Simulation summary

When the reaction Sn-O-H* + InMe3 → Sn-O-InMe2* + CH4 (next cycle's ligand exchange; following O-H* + SnCl4 → O-SnCl3* + HCl and then O-SnCl3* + H2O → O-SnCl2(OH)* + HCl and then O-SnCl2(OH)* + H2O → O-SnCl(OH)2* + HCl and then O-SnCl(OH)2* + H2O → O-Sn(OH)3* + HCl; the grafted Sn is bonded to one O and one OH of the surface) on (101) face of α-cristobalite (SiO$_2$) bearing 4.9 single silanols (≡Si–OH) per square nanometre (A$_{cell}$ = 1.63 nm²) is calculated with transition-state theory on HSE06-D3(BJ)//r2SCAN+rVV10 with a ωB97M-V cluster correction (remark: r2SCAN+rVV10 missed its lab check on barriers; other bonds change too; the starting surface has a lower form), the log_10 r for barrier crossing from the gas phase (r in s⁻¹ per unoccupied site, p = 1 Torr, T = 200 °C) is 1.5, the log_10 r for barrier crossing from the gas phase (r in s⁻¹ per unoccupied site, p = 1 Torr, T = 300 °C) is 1.2, the log_10 r for barrier crossing from the gas phase (r in s⁻¹ per unoccupied site, p = 1 Torr, T = 400 °C) is 0.9, the decadic logarithm of the unimolecular rate constant (s⁻¹) for reaction of the adsorbed complex at 100 °C is 1.2, the decadic logarithm of the unimolecular rate constant (s⁻¹) for reaction of the adsorbed complex at 200 °C is 3.4 and the decadic logarithm of the unimolecular rate constant (s⁻¹) for reaction of the adsorbed complex at 300 °C is 4.9.